DFT results

Al2SnO4 in No. 40, temperature: 300, mass of: Sn, mass: 207.2 by Boltzmann equation in PET-MAD, on a structure that the potential relaxed and DFT didn't, with Sn's mass set to 207.2 => relative coherence contribution to the lattice thermal conductivity at 300 K (BTE, machine-learned potential, mass of one element modified) 6.14 %, four-phonon scattering fraction for heat-carrying phonons at 300 K (BTE, MLIP, one element's mass changed) 6.8 %, κ-weighted median phonon MFP at 300 K with mass substitution on one element (Boltzmann transport, ML force field) 22.5 nm, a-axis lattice thermal conductivity at 300 K (BTE, machine-learned potential, atomic mass of one element modified) 4.09 W m⁻¹ K⁻¹, b-axis lattice thermal conductivity κ_lat at 300 K with mass substitution on one element (machine-learned interatomic potential, phonon BTE) 5.32 W m⁻¹ K⁻¹, lattice thermal conductivity along the c axis at 300 K (BTE, machine-learning potential) with the atomic mass of one element changed 4.95 W m⁻¹ K⁻¹
Ca2AlSbO6 in No. 146, temperature: 300, mass of: Al, mass: 121.8 by Boltzmann equation in PET-MAD, on a structure that the potential relaxed and DFT didn't, with Al's mass set to 121.8 => relative coherence contribution to the lattice thermal conductivity at 300 K (BTE, machine-learned potential, mass of one element modified) 4.35 %, four-phonon scattering fraction for heat-carrying phonons at 300 K (BTE, MLIP, one element's mass changed) 2.8 %, κ-weighted median phonon MFP at 300 K with mass substitution on one element (Boltzmann transport, ML force field) 54.1 nm, a-axis lattice thermal conductivity at 300 K (BTE, machine-learned potential, atomic mass of one element modified) 8.66 W m⁻¹ K⁻¹, b-axis lattice thermal conductivity κ_lat at 300 K with mass substitution on one element (machine-learned interatomic potential, phonon BTE) 8.66 W m⁻¹ K⁻¹, lattice thermal conductivity along the c axis at 300 K (BTE, machine-learning potential) with the atomic mass of one element changed 6.35 W m⁻¹ K⁻¹
HfMo3O8 in No. 156, temperature: 300, mass of: Hf, mass: 47.9 by Boltzmann equation in PET-MAD, on a structure that the potential relaxed and DFT didn't, with Hf's mass set to 47.9 => relative coherence contribution to the lattice thermal conductivity at 300 K (BTE, machine-learned potential, mass of one element modified) 1.93 %, four-phonon scattering fraction for heat-carrying phonons at 300 K (BTE, MLIP, one element's mass changed) 2.5 %, κ-weighted median phonon MFP at 300 K with mass substitution on one element (Boltzmann transport, ML force field) 65.5 nm, a-axis lattice thermal conductivity at 300 K (BTE, machine-learned potential, atomic mass of one element modified) 16.05 W m⁻¹ K⁻¹, b-axis lattice thermal conductivity κ_lat at 300 K with mass substitution on one element (machine-learned interatomic potential, phonon BTE) 16.05 W m⁻¹ K⁻¹, lattice thermal conductivity along the c axis at 300 K (BTE, machine-learning potential) with the atomic mass of one element changed 10.72 W m⁻¹ K⁻¹
KTaTe2 in P63/mmc, temperature: 300, mass of: K, mass: 23.0 by Boltzmann equation in PET-MAD, on a structure that the potential relaxed and DFT didn't, with K's mass set to 23 => relative coherence contribution to the lattice thermal conductivity at 300 K (BTE, machine-learned potential, mass of one element modified) 4.12 %, four-phonon scattering fraction for heat-carrying phonons at 300 K (BTE, MLIP, one element's mass changed) 8.3 %, κ-weighted median phonon MFP at 300 K with mass substitution on one element (Boltzmann transport, ML force field) 22.1 nm, a-axis lattice thermal conductivity at 300 K (BTE, machine-learned potential, atomic mass of one element modified) 4.28 W m⁻¹ K⁻¹, b-axis lattice thermal conductivity κ_lat at 300 K with mass substitution on one element (machine-learned interatomic potential, phonon BTE) 4.28 W m⁻¹ K⁻¹, lattice thermal conductivity along the c axis at 300 K (BTE, machine-learning potential) with the atomic mass of one element changed 2.17 W m⁻¹ K⁻¹